monoclinic C₁₀H₄F₂ (space group P2₁/c, #14)
functional: r²SCAN+rVV10
effective mass of holes at 2° to the a-axis: 3.7 m0
hole effective mass at 2 degrees from the direction perpendicular to the ab plane: 16 m0
hole effective mass along b: 25 m0

rhombohedral CsRbB₂H₈ (space group R3̄m, #166)
functional: r²SCAN
NN B–H separation: 1.23 Å
NN Rb–H separation: 2.97 Å
NN Cs–H separation: 3.07 Å

triclinic Ta₄SrS₈ (space group P1̄, #2)
functional: r²SCAN+rVV10
Sr 4d contribution to N(EF) in states per eV per Sr atom: 0.067
Ta 5d contribution to N(EF) in states per eV per Ta atom: 0.88
S 3p contribution to N(EF) in states per eV per S atom: 0.12

Ni(IO3)2·2H2O (space group Pbca)
functional: r²SCAN+rVV10 shifted to the HSE06 gap
static index of refraction (electronic only): 1.86
electronic dielectric constant: 3.46
589 nm refractive index: 1.90
static electronic birefringence: 0.082
birefringence value (Δn) at λ = 589 nm: 0.087
Abbe number: 30

rhombohedral NpPb₂SrO₆ (space group R3, #146)
functional: r²SCAN
V/N: 17 A^3/atom

TiRhPtCu (space group F-43m)
functional: r²SCAN
reflectance at 450 nm: 58 %
reflectance at 550 nm: 55 %
reflectance at 633 nm: 46 %
reflectance at 650 nm: 47 %

monoclinic Ca₆TeSe₅ (space group C2/m, #12)
functional: r²SCAN + SOC
split-off energy Δso: 0.52 eV
magnitude of the valence-band spin splitting: 0.00 meV
linear-in-k valence-band spin-splitting parameter: 0.00 eV Å
spin splitting ΔCB: 0.00 meV
conduction-band spin-splitting constant α: 0.00 eV Å

cubic molybdenum trifluoride (space group Pm3̄m, #221)
functional: r²SCAN+U
B0: 102 GPa